Calculated properties

rev-vdW-DF2 gives the decomposition of surface-bound AlHCl2 to surface-bound AlHCl and chlorine adatom on W(110) (remark: this method puts whole depositions too far uphill) an energy change of the surface reaction, each species adsorbed on its own of -0.35 eV. rev-vdW-DF2 gives the decomposition of surface-bound CHC(C)CHCHC to surface-bound CHCHC and CHCC on silicon-terminated NiSi2(111) (remark: not checked against measurements; the surface itself rearranges) an energy change of the surface reaction, each species adsorbed on its own of 0.58 eV. DFT (PBEsol) predicts that a rutile cell of 16 TiO2 formula units with 2 Ti replaced with Al and 1 O atom removed (lowest arrangement found, (100) film at -1% biaxial strain, space group Cm, the ideal rutile cell's axes, single domain at 0 K and fixed strain) (remark: the same calculation in r2SCAN+rVV10 missed its lab check; the rutile cell can't hold a distortion that may lower it; the cell is polar, so this may be a frozen ferroelectric's response; undoped rutile TiO2 comes out much too soft) has a smallest principal static dielectric constant ε_s,min of 65.8, an intermediate principal static dielectric constant of 182 and a max. principal static k-value of 1700. transition-state theory on r2SCAN+rVV10 gives the reaction H2S(g) → SH* + H* (dissociative adsorption; SH goes to the In atom and H to the P atom) at the two atoms of one dimer (bare In and bare P) on clean InP(001)-2×4 with mixed dimers (2.77 nm² cell) (remark: this method missed its lab check on barriers) a log10 r (r in s⁻¹ per free site), from the gas phase at 1 Torr and 400 °C of 4.4, a log10 r (r in s⁻¹ per free site), from the gas phase at 1 Torr and 550 °C of 4.1, a log10 r (r in s⁻¹ per free site), from the gas phase at 1 Torr and 700 °C of 4.0, a log10(k/s⁻¹) from the adsorbed state at 400 °C of 10.0, a log10(k/s⁻¹) from the adsorbed state at 550 °C of 10.3 and a log10(k/s⁻¹) from the adsorbed state at 700 °C of 10.5. r2SCAN ΔSCF on r2SCAN+rVV10 geometries gives a surface Al atom (bonded to 5 O, and to F of the adsorbate; 1.8 Å below the adsorbate-free surface's top heavy atom) beside intact adsorbed SF4 on amorphous Al2O3 with 7.2 OH groups/nm² (surface coverage 0.90 nm⁻²) (remark: its lab check passed, but had no case like this; one small patch, and a learned potential made the glass; the surface is metastable, as it has a lower form; partly dissociated, with a bond stretched by over 18%; its calibration, in a metal, may not carry over; at best metastable, as a reacted form is lower) a BE(Al 2p3/2) relative to E_vac of the surface prior to adsorption (single-line experimental calibration) of 80.04 eV. a collision-limit estimate on PBE0-D3(BJ) gives the gas-phase reaction NbI5 → NbI4 + I (remark: not checked against measurements) a log10(k∞,max/s⁻¹) at 200 °C of 2.3, a log10(k∞,max/s⁻¹) at 300 °C of 4.9 and a log10(k∞,max/s⁻¹) at 400 °C of 6.6. CCSD(T)//ωB97X-D3(BJ) gives F atom elimination from ReF4 upon gas-phase electron capture to leave the ReF3⁻ anion (remark: not checked against measurements) a thermodynamic threshold (T = 0 K) of 2.64 eV. r2SCAN on r2SCAN+rVV10 geometries gives one Xe atom in hydrogenated amorphous silicon nitride (SiN:H) with 20% H (modelled as Si44N62H26) (at one cell's lowest site, centred 3.12 Å from the nearest atom of the undisturbed glass, closest contact Xe to H 3.12 Å) (remark: not checked against measurements; the glass is a bond-switching model) a solution energy E_sol (gas-phase reference, negative = bound) of -0.11 eV. ωB97X-D3(BJ) gives gaseous VEtCl3 (name: trichloro(ethyl)vanadium) a r(V-C) (center to ligand) of 1.968 angstrom, a minimum center–ligand bond length r(V–Cl) of 2.134 angstrom, a maximum centre-to-ligand V–Cl distance of 2.146 angstrom, a smallest C–V–Cl bond angle of 100 °, a largest carbon–vanadium–chlorine bond angle of 106 ° and a smallest chlorine–vanadium–chlorine angle of 111 °. DFT (PBEsol) gives antipolar Pbca-ZrO2 with 6.25% of the host cations replaced by gadolinium and 1.56% of the oxygen sites left vacant to compensate (in-plane cell vectors of the polar phase's (111) plane scaled by +3% biaxial strain, own orientation of lowest energy, one special quasi-random Zr30Gd2O63 cell) (remark: not checked against measurements) a smallest of the three pseudocubic lattice parameters of 5.139 angstrom, a middle pseudocubic lattice parameter of 5.142 angstrom and a longest pseudocubic axis of 5.311 angstrom. r2SCAN on r2SCAN+rVV10 geometries gives a Cl atom (bonded to Si of the surface) of reacted MoOCl4 (split into Cl3MoO (on O) and Cl (on Si)) on am-SiO2 with a surface F concentration of 4.1 at./nm² (surface coverage 0.69 nm⁻²) (remark: one small patch, and a learned potential made the glass; the surface is metastable, as it has a lower form; other products may be lower) an atoms-in-molecules (AIM) charge on Cl in the ground state of -0.75 e, a Cl Bader charge (core-hole state, incl. hole charge) of 0.02 e and a Bader electrons gained by the adsorbate upon core-hole creation (overestimates the charge transfer) of 0.18. optB88-vdW//rev-vdW-DF2 gives CH3N adsorbed on Al/Ni-terminated NiAl(110) (remark: the same calculation in rev-vdW-DF2 missed its lab check) an E_f [CH4(g)/NH3(g)/H2(g) reference] of 0.41 eV. rev-vdW-DF2//r2SCAN+rVV10 gives the etch step PF3(g) → F (on 1 Zr) + PF2 (on 1 O and 2 Zr) (PF3 breaking its P-F bond) on monoclinic ZrO2 (-111) surface without adsorbates (1.33 nm² slab model) (remark: not checked against measurements; the path starts from an adduct; the saddle covers only a later part of the step) an activation energy from the adsorbed state of 0.05 eV, a transition-state energy relative to the separated reactants of -1.21 eV and an effective barrier (largest energy rise from an earlier to a later state along the pathway) of 0.05 eV. r2SCAN with semicore states gives an O atom (bonded to 1 In, 1 Ga and 1 Zn at 1.78 to 2.16 Å) in low-density a-InGaZnO4 model with ρ = 4.75 g·cm⁻³ (defect-free, melt-quenched sample 8) (remark: such values missed their lab check; a learned potential made the glass) a ¹⁷O QCC (C_Q) of 4.73 MHz. optB88-vdW//rev-vdW-DF2 predicts that the (001) surface of VAl3 (space group No. 139) (outer planes as cut: Al2/AlV/Al2/AlV at depths of 0.0/2.1/4.1/6.2 Å, axes: 3.8 × 3.8 × 8.3 Å) (remark: not checked against measurements) has a surface energy σ (at mid-range chemical potentials) of 1.76 J/m2. harmonic transition-state theory on optB88-vdW//rev-vdW-DF2 gives WOCl3* → WOCl2* + Cl* on the Si-terminated tetragonal WSi2(112) surface (remark: the same calculation in rev-vdW-DF2 missed its lab check on barriers) a log10 of the reverse rate constant in s⁻¹ at 300 °C, per site at unit coverages of 4.7.